{"formula": "Ba3Ga3NbSi2O14", "sg": "P321", "xc": "HSE06", "net moment [μB per atom]": 0.00}
{"formula": "Ca₂Pd₃", "sg": "Immm", "xc": "r2SCAN", "net moment [μB per atom]": 0.00}